- FeRh4Si2 (space group R-3m): r2SCAN (remark: the magnetic order is undecided) lead of parallel spins over the best other order 4 meV per magnetic atom
- Ca2TiRuO6 (space group P21/c): r2SCAN (remark: the magnetic order is undecided) lead of parallel spins over the best other order 0.0 meV per magnetic atom
- CuCrF6 (space group R-3): r2SCAN+U lead of parallel spins over the best other order -136 meV per magnetic atom